First-principles data

We ran DFT-PBE on cubic SrTiO3 (space group Pm-3m) (-4.5% biaxial strain in the (001) plane, other dimensions held) and found that its nearest-neighbor distance averaged over all atoms is 2.056 Å, its shortest Ti–X distance (X in the first shell) is 1.882 Å and its largest Ti–ligand distance in the first coordination shell is 1.971 Å.

We ran DFT (LDA) on MgCoO2 (space group Pmmm) (+2% biaxial strain in the (100) plane) and found that its magnetic moment is 0.00 μB per atom.